Computed values

Compound & Symmetry & System & Method & Remark & Result \\
\hline
bare β-Si3N4 (0001) surface & - & C atom (in C8H12Pt; bonded to 2 H and C, and to Si of the surface) of reacted Pt(MeCp)Me3 (split into C9H15Pt (on N and Si) and H (on N)), coverage 0.67 per nm² & r2SCAN ΔSCF on r2SCAN+rVV10 geometries & not checked against measurements; the surface is metastable, as it has a lower form; other products may be lower & core-level C 1s binding-energy shift (relative to C bonded to 3 H and C in gaseous Pt(MeCp)Me3) -0.52 eV; initial-state part of the C 1s shift (relative to C bonded to 3 H and C in gaseous Pt(MeCp)Me3) 1.14 eV; final-state (screening) part of the C 1s shift (relative to C bonded to 3 H and C in gaseous Pt(MeCp)Me3) -1.66 eV \\
hydroxylated (-111) surface of monoclinic HfO2 with 2.3 terminal and 2.3 bridging OH groups per nm² & - & C atom (bonded to 2 H, C and Ru) of intact adsorbed RuCpEt(CO)2, coverage 0.76 per nm² & r2SCAN ΔSCF on r2SCAN+rVV10 geometries & not checked against measurements & core-level C 1s binding-energy shift (relative to C bonded to 2 H, C and Ru in gaseous RuCpEt(CO)2) -0.26 eV; initial-state part of the C 1s shift (relative to C bonded to 2 H, C and Ru in gaseous RuCpEt(CO)2) 0.92 eV; final-state (screening) part of the C 1s shift (relative to C bonded to 2 H, C and Ru in gaseous RuCpEt(CO)2) -1.18 eV \\
4H-SiC & P63mc, no. 186 & pair made of a scandium substitutional on silicon and interstitial carbon, 4H polytype, charge -1, on the Si site with 4 C at 1.88 to 1.89 Å and the C site with 4 Si at 1.89 Å, atom: C with 1 C at 1.35 Å, 1 Si at 1.72 Å and 1 Sc at 2.10 Å, part of the defect & HSE06 ΔSCF on r2SCAN geometries & such values missed their lab check & C 1s BE shift referenced to the mean over C sites in the pristine host -0.12 eV \\
clean TiN(100) slab & - & C atom (bonded to 3 H, and to Ti of the surface) of intact adsorbed CH3, coverage 0.86 per nm² & RPBE ΔSCF on r2SCAN+rVV10 geometries & not checked against measurements; the hole is probably overscreened in this small cell & C 1s BE shift from C with 4 bonded H neighbors in CH4 vapor (WF of the adsorbate-free surface added) -5.05 eV \\